Calculated properties

When lead (Fm-3m, #225) is calculated with RPBE (remark: not checked against measurements; the lattice has imaginary phonons at 295 K in one or more functionals), the G/A (ballistic) across (001) is 0.897 ×10¹⁵ S/m², the G/A (ballistic) across (110) is 0.813 ×10¹⁵ S/m², the G/A (ballistic) across (111) is 0.857 ×10¹⁵ S/m² and the mean ballistic G/A, averaged over all planes is 0.856 ×10¹⁵ S/m².

When HfBe2 (P6/mmm) is calculated with DFT (PBEsol) (remark: not checked against measurements; the lattice has imaginary phonons at 295 K in one or more functionals), the G/A (ballistic) across (0001) is 0.944 ×10¹⁵ S/m², the G/A (ballistic) across (10-10) is 0.708 ×10¹⁵ S/m², the G/A (ballistic) across (11-20) is 0.721 ×10¹⁵ S/m², the G/A (ballistic) across (10-11) is 0.880 ×10¹⁵ S/m² and the mean ballistic G/A, averaged over all planes is 0.819 ×10¹⁵ S/m².

We ran r2SCAN + SOC on o-zirconium ruthenium phosphide (r2SCAN-optimized geometry with lattice parameters b < a < c) and found that its G/A (ballistic) across (001) is 0.453 ×10¹⁵ S/m², its G/A (ballistic) across (100) is 0.383 ×10¹⁵ S/m², its G/A (ballistic) across (010) is 0.426 ×10¹⁵ S/m², its G/A (ballistic) across (110) is 0.390 ×10¹⁵ S/m², its G/A (ballistic) across (101) is 0.438 ×10¹⁵ S/m² and its G/A (ballistic) across (011) is 0.446 ×10¹⁵ S/m².

We ran HSE06 hybrid DFT on YPdSn (Pnma, #62) (r2SCAN-optimized geometry with lattice parameters b < a < c) and found that its G/A (ballistic) across (001) is 0.317 ×10¹⁵ S/m², its G/A (ballistic) across (100) is 0.383 ×10¹⁵ S/m², its G/A (ballistic) across (010) is 0.464 ×10¹⁵ S/m², its G/A (ballistic) across (110) is 0.437 ×10¹⁵ S/m², its G/A (ballistic) across (101) is 0.365 ×10¹⁵ S/m² and its G/A (ballistic) across (011) is 0.436 ×10¹⁵ S/m².

When ReSi (P213) (r2SCAN structure) is calculated with DFT (PBEsol), the G/A (ballistic) across (001) is 0.584 ×10¹⁵ S/m², the G/A (ballistic) across (110) is 0.560 ×10¹⁵ S/m² and the G/A (ballistic) across (111) is 0.575 ×10¹⁵ S/m².

We ran r2SCAN + SOC on BaIn2 (Imma) (r2SCAN structure, axes a < b < c) and found that its G/A (ballistic) across (111) is 0.132 ×10¹⁵ S/m².

We ran r2SCAN meta-GGA on scandium digermanide (Cmcm, #63) (structure optimized with r2SCAN, axes chosen so that b > a > c) and found that its G/A (ballistic) across (111) is 0.625 ×10¹⁵ S/m².

We ran DFT (PBEsol) on ZrPdSi (Pnma, #62) (r2SCAN-optimized geometry with lattice parameters b < a < c) and found that its G/A (ballistic) across (111) is 0.0602 ×10¹⁵ S/m².

We ran HSE06 hybrid DFT on antiperovskite La3PbC (DFT-r2SCAN optimised crystal structure) and found that its G/A (ballistic) across (001) is 0.291 ×10¹⁵ S/m², its G/A (ballistic) across (110) is 0.293 ×10¹⁵ S/m² and its G/A (ballistic) across (111) is 0.297 ×10¹⁵ S/m².

We ran LAK on pyrite-type RhSe2 (Pa-3) (r2SCAN structure) and found that its G/A (ballistic) across (001) is 0.609 ×10¹⁵ S/m², its G/A (ballistic) across (110) is 0.629 ×10¹⁵ S/m² and its G/A (ballistic) across (111) is 0.632 ×10¹⁵ S/m².

We ran HSE06 hybrid DFT on post-perovskite NaIrO3 (r2SCAN cell and atomic positions, with b > c > a) and found that its G/A (ballistic) across (001) is 0.384 ×10¹⁵ S/m², its G/A (ballistic) across (100) is 0.657 ×10¹⁵ S/m², its G/A (ballistic) across (010) is 0.0308 ×10¹⁵ S/m², its G/A (ballistic) across (110) is 0.629 ×10¹⁵ S/m², its G/A (ballistic) across (101) is 0.669 ×10¹⁵ S/m² and its G/A (ballistic) across (011) is 0.317 ×10¹⁵ S/m².

We ran HSE06 hybrid DFT on hcp zirconium (DFT-r2SCAN optimised crystal structure) and found that its G/A (ballistic) across (0001) is 0.533 ×10¹⁵ S/m², its G/A (ballistic) across (10-10) is 0.461 ×10¹⁵ S/m², its G/A (ballistic) across (11-20) is 0.472 ×10¹⁵ S/m² and its G/A (ballistic) across (10-11) is 0.483 ×10¹⁵ S/m².

We ran DFT (PBEsol) on NbSn2 (Fddd, #70) (relaxed using the r2SCAN functional, a the shortest axis and c the longest) and found that its G/A (ballistic) across (001) is 0.310 ×10¹⁵ S/m², its G/A (ballistic) across (100) is 0.344 ×10¹⁵ S/m², its G/A (ballistic) across (010) is 0.395 ×10¹⁵ S/m², its G/A (ballistic) across (110) is 0.367 ×10¹⁵ S/m², its G/A (ballistic) across (101) is 0.342 ×10¹⁵ S/m² and its G/A (ballistic) across (011) is 0.391 ×10¹⁵ S/m².

When SrAg2Ge2 (I4/mmm, #139) (DFT-r2SCAN optimised crystal structure) is calculated with LAK, the G/A (ballistic) across (001) is 0.519 ×10¹⁵ S/m², the G/A (ballistic) across (100) is 0.423 ×10¹⁵ S/m², the G/A (ballistic) across (110) is 0.429 ×10¹⁵ S/m², the G/A (ballistic) across (101) is 0.440 ×10¹⁵ S/m² and the G/A (ballistic) across (111) is 0.433 ×10¹⁵ S/m².

We ran DFT (PBEsol) on zirconium carbosulfide MAX phase (P63/mmc, #194) (DFT-r2SCAN optimised crystal structure) and found that its G/A (ballistic) across (0001) is 0.178 ×10¹⁵ S/m², its G/A (ballistic) across (10-10) is 0.278 ×10¹⁵ S/m², its G/A (ballistic) across (11-20) is 0.276 ×10¹⁵ S/m² and its G/A (ballistic) across (10-11) is 0.276 ×10¹⁵ S/m².

When La2Ir7 (R-3m) (r2SCAN structure) is calculated with DFT (PBEsol), the G/A (ballistic) across (0001) is 0.387 ×10¹⁵ S/m², the G/A (ballistic) across (10-10) is 0.492 ×10¹⁵ S/m², the G/A (ballistic) across (11-20) is 0.502 ×10¹⁵ S/m² and the G/A (ballistic) across (10-11) is 0.493 ×10¹⁵ S/m².

When LaRh3 (R-3m) (r2SCAN structure) is calculated with r2SCAN meta-GGA, the G/A (ballistic) across (0001) is 0.527 ×10¹⁵ S/m², the G/A (ballistic) across (10-10) is 0.625 ×10¹⁵ S/m², the G/A (ballistic) across (11-20) is 0.641 ×10¹⁵ S/m² and the G/A (ballistic) across (10-11) is 0.621 ×10¹⁵ S/m².

We ran LAK on lanthanum hexaboride (Pm-3m, #221) (DFT-r2SCAN optimised crystal structure) and found that its G/A (ballistic) across (001) is 0.480 ×10¹⁵ S/m², its G/A (ballistic) across (110) is 0.448 ×10¹⁵ S/m² and its G/A (ballistic) across (111) is 0.456 ×10¹⁵ S/m².

We ran LAK on MnP-type ZrTe (Pnma) (r2SCAN structure, axes b < c < a) and found that its G/A (ballistic) across (001) is 0.140 ×10¹⁵ S/m², its G/A (ballistic) across (100) is 0.180 ×10¹⁵ S/m², its G/A (ballistic) across (010) is 0.197 ×10¹⁵ S/m², its G/A (ballistic) across (110) is 0.198 ×10¹⁵ S/m², its G/A (ballistic) across (101) is 0.157 ×10¹⁵ S/m² and its G/A (ballistic) across (011) is 0.188 ×10¹⁵ S/m².

When LiCu2Ge (Fm-3m) (r2SCAN structure) is calculated with HSE06 hybrid DFT, the G/A (ballistic) across (001) is 0.802 ×10¹⁵ S/m², the G/A (ballistic) across (110) is 0.785 ×10¹⁵ S/m² and the G/A (ballistic) across (111) is 0.804 ×10¹⁵ S/m².

We ran r2SCAN + SOC on cubic antiperovskite Ca3AuN (DFT-r2SCAN optimised crystal structure) and found that its G/A (ballistic) across (001) is 0.219 ×10¹⁵ S/m², its G/A (ballistic) across (110) is 0.267 ×10¹⁵ S/m² and its G/A (ballistic) across (111) is 0.291 ×10¹⁵ S/m².

We ran HSE06 hybrid DFT on C15 LaPt2 (Fd-3m, #227) (DFT-r2SCAN optimised crystal structure) and found that its G/A (ballistic) across (001) is 0.264 ×10¹⁵ S/m², its G/A (ballistic) across (110) is 0.274 ×10¹⁵ S/m² and its G/A (ballistic) across (111) is 0.279 ×10¹⁵ S/m².

When Li2Pd3B (P4332, #212) (DFT-r2SCAN optimised crystal structure) is calculated with r2SCAN + SOC, the G/A (ballistic) across (001) is 0.321 ×10¹⁵ S/m², the G/A (ballistic) across (110) is 0.319 ×10¹⁵ S/m² and the G/A (ballistic) across (111) is 0.321 ×10¹⁵ S/m².

We ran HSE06 hybrid DFT on WCoB (Pnma) (r2SCAN structure, axes b < a < c) and found that its G/A (ballistic) across (001) is 0.170 ×10¹⁵ S/m², its G/A (ballistic) across (100) is 0.172 ×10¹⁵ S/m², its G/A (ballistic) across (010) is 0.239 ×10¹⁵ S/m², its G/A (ballistic) across (110) is 0.226 ×10¹⁵ S/m², its G/A (ballistic) across (101) is 0.178 ×10¹⁵ S/m² and its G/A (ballistic) across (011) is 0.234 ×10¹⁵ S/m².

When ε1-copper germanide (Pmmn, #59) (r2SCAN cell and atomic positions, with b > c > a) is calculated with DFT (PBEsol), the G/A (ballistic) across (111) is 0.788 ×10¹⁵ S/m².

We ran r2SCAN meta-GGA on Sc4Ir7Ge6 (Im-3m, #229) (DFT-r2SCAN optimised crystal structure) and found that its G/A (ballistic) across (001) is 0.279 ×10¹⁵ S/m², its G/A (ballistic) across (110) is 0.299 ×10¹⁵ S/m² and its G/A (ballistic) across (111) is 0.305 ×10¹⁵ S/m².

When CsCl-type MgRh is calculated with r2SCAN meta-GGA (remark: not checked against measurements), the G/A (ballistic) across (001) is 0.956 ×10¹⁵ S/m², the G/A (ballistic) across (110) is 0.967 ×10¹⁵ S/m², the G/A (ballistic) across (111) is 1.00 ×10¹⁵ S/m² and the mean ballistic G/A, averaged over all planes is 0.971 ×10¹⁵ S/m².

We ran r2SCAN + SOC on Nb4N5 (I4/m, #87) (DFT-r2SCAN optimised crystal structure) and found that its G/A (ballistic) across (001) is 0.759 ×10¹⁵ S/m², its G/A (ballistic) across (100) is 0.258 ×10¹⁵ S/m², its G/A (ballistic) across (110) is 0.273 ×10¹⁵ S/m², its G/A (ballistic) across (101) is 0.691 ×10¹⁵ S/m² and its G/A (ballistic) across (111) is 0.642 ×10¹⁵ S/m².

When L12 NbZn3 (Pm-3m) is calculated with r2SCAN meta-GGA (remark: not checked against measurements), the G/A (ballistic) across (001) is 0.491 ×10¹⁵ S/m², the G/A (ballistic) across (110) is 0.505 ×10¹⁵ S/m², the G/A (ballistic) across (111) is 0.479 ×10¹⁵ S/m² and the mean ballistic G/A, averaged over all planes is 0.500 ×10¹⁵ S/m².

We ran LAK on Y5Si3C (P63/mcm, #193) (DFT-r2SCAN optimised crystal structure) and found that its G/A (ballistic) across (0001) is 0.369 ×10¹⁵ S/m², its G/A (ballistic) across (10-10) is 0.137 ×10¹⁵ S/m², its G/A (ballistic) across (11-20) is 0.136 ×10¹⁵ S/m² and its G/A (ballistic) across (10-11) is 0.298 ×10¹⁵ S/m².

When half-Heusler MgAuSn is calculated with r2SCAN + SOC (remark: not checked against measurements), the G/A (ballistic) across (001) is 0.583 ×10¹⁵ S/m², the G/A (ballistic) across (110) is 0.585 ×10¹⁵ S/m², the G/A (ballistic) across (111) is 0.612 ×10¹⁵ S/m² and the mean ballistic G/A, averaged over all planes is 0.594 ×10¹⁵ S/m².

When β-WB (Cmcm) is calculated with LAK (remark: not checked against measurements), the G/A (ballistic) across (001) is 1.22 ×10¹⁵ S/m², the G/A (ballistic) across (100) is 0.913 ×10¹⁵ S/m², the G/A (ballistic) across (010) is 0.976 ×10¹⁵ S/m², the G/A (ballistic) across (110) is 0.933 ×10¹⁵ S/m², the G/A (ballistic) across (101) is 1.04 ×10¹⁵ S/m² and the G/A (ballistic) across (011) is 1.19 ×10¹⁵ S/m².